{"formula": "Sc2ZrTaN4", "sg": "P2/m", "case": "+2.25% uniaxial strain along [001]", "xc": "DFT-PBEsol", "density of states within about 0.2 eV of the Fermi level [states/eV per atom]": 0.268, "energy relative to the unstrained cell [meV/atom]": 6.548, "uniaxial stress, positive in tension [GPa]": 8.514}
{"formula": "Cu2AlGaSSe3", "sg": "P1", "xc": "WC", "electron effective mass [electron masses]": 0.10}
{"formula": "Ti3MoRu3Co", "sg": "P4mm", "case": "+2% biaxial strain in the (100) plane", "xc": "DFT (LDA)", "density of states within about 0.2 eV of the Fermi level [states/eV per atom]": 0.722, "spin polarisation near the Fermi level [%]": -14.38, "largest spin moment on one atom [μB]": 0.919}
{"formula": "Pt3CuAl2", "sg": "P3m1", "case": "on the lattice of Ni3CuAl2", "xc": "DFT (r2SCAN)", "elastic constant C33 [GPa]": 727.4, "elastic constant C44 [GPa]": 120.6, "Poisson's ratio (Hill average)": 0.361, "longitudinal speed of sound in a polycrystal [km/s]": 6.333, "transverse speed of sound in a polycrystal [km/s]": 2.955, "elastic Debye temperature [K]": 435.0}
{"formula": "MnCoLiAu6", "sg": "Cm", "xc": "SevenNet-0 (machine-learned potential)", "lowest optical phonon at the zone centre (negative if imaginary) [cm⁻¹]": 41.41}
{"formula": "HfTi2C4", "sg": "Immm", "xc": "DFT (r2SCAN)", "remark": "without LO-TO splitting", "highest zone-center phonon [cm⁻¹]": 784}
{"formula": "Hf2Nb3Te4", "sg": "Cm", "xc": "hybrid DFT (HSE06)", "density of states within about 0.2 eV of the Fermi level [states/eV per atom]": 0.316}
{"formula": "TaPd", "sg": "P4/nmm", "xc": "DFT-PBEsol", "volume [Å³ per atom]": 16}
{"formula": "VW4Si3", "sg": "I4/mcm", "xc": "PET-OMAD-S (machine-learned potential)", "volume [Å³ per atom]": 14}
{"formula": "chalcopyrite LiInS2", "sg": "I-42d", "xc": "OFR2", "electron effective mass [electron masses]": 0.31}
{"formula": "TaRu", "sg": "P4/mmm", "case": "+1.5% uniaxial strain along [001]", "xc": "DFT (LDA)", "reflectance at 589 nm [%]": 52.91, "refractive index at 589 nm": 4.009, "extinction coefficient at 589 nm": 2.994, "refractive index at 193 nm": 1.328, "extinction coefficient at 193 nm": 2.962}
{"formula": "C9H5F3MoO3", "sg": "P1", "case": "at 2 GPa", "xc": "r²SCAN+D3(BJ)", "remark": "doubtful", "electron effective mass [electron masses]": 8.86}